Simulation summary

Crystal, Space group, Case, Method, Remark, Result
wurtzite gallium(III) nitride, -, "gallium monovacancy, M_tot = 3 μ_B at q = 0, M_tot = 2 μ_B at q = -1", HSE06 + one-dimensional multiphonon theory, "the spin is unsure; the carrier changes its orbital on the way; from an extrapolated curve; other routes probably dominate; such values missed their lab check badly, and real capture can be far faster", "direct NMP hole capture cross section, 150 K, charge state -1 4e-19 cm²; direct NMP hole capture cross section, 450 K, charge state -1 1.9e-18 cm²; hole capture coefficient Cp at 300 K by direct multiphonon capture, initial charge state -1 7.1e-12 cm³/s; activation energy of the hole capture cross section near 300 K for charge state -1 0.05 eV"
silicon-I, -, "manganese at a substitutional site, M_tot = 3 μ_B at q = 0, M_tot = 4 μ_B at q = -1", HSE06 + one-dimensional multiphonon theory, "may be a broken-symmetry spin state; from an extrapolated curve; other routes probably dominate; such values missed their lab check badly, and real capture can be far faster", "direct NMP hole capture cross section, 150 K, charge state -1 3.6e-24 cm²; direct NMP hole capture cross section, 450 K, charge state -1 1.4e-19 cm²; hole capture coefficient Cp at 300 K by direct multiphonon capture, initial charge state -1 4e-14 cm³/s; activation energy of the hole capture cross section near 300 K for charge state -1 0.26 eV"
IGZO (InGaZnO₄), P2/m, "complex of an oxygen monovacancy and gallium-site tin, cation-ordered structure, O site coordinated by 2 Ga + 2 Zn (mean distance 1.99 Å), total magnetic moment 1 μB for q = +2 and 0 μB for q = +1", HSE06 + one-dimensional multiphonon theory, "one charge is never the lowest (negative U); the pair isn't bound at some charges; other routes probably dominate; such values missed their lab check badly, and real capture can be far faster", "direct NMP hole capture cross section, 150 K, charge state +1 8.9e-21 cm²; direct NMP hole capture cross section, 450 K, charge state +1 1.8e-19 cm²; hole capture coefficient Cp at 300 K by direct multiphonon capture, initial charge state +1 6e-13 cm³/s; activation energy of the hole capture cross section near 300 K for charge state +1 0.06 eV"